thermal ALD of Cu on Cu(111) from [Cu(Me-amd)]2, then O3, then H2, doses: 10 Pa for 2 s then 100 Pa for 10 s then 100 Pa for 10 s, with 5 s purges, Me-amd: N,N'-dimethylacetamidinate; a mean-field microkinetic model on r2SCAN+rVV10//rev-vdW-DF2 (worse than guessing on published processes) (remark: this model missed its lab check; the precursor already loosens a ligand as it lands; the model has no sink for the precursor's carbon, so any that stays limits growth; saturation is unsure, as dense layers rebuild the surface; unlimited, CVD-like growth from an endless supply of gas, with solid C favoured); net Cu growth per cycle at 200 °C: 280 atoms/nm²; net Cu growth per cycle at 400 °C: 240000 atoms/nm²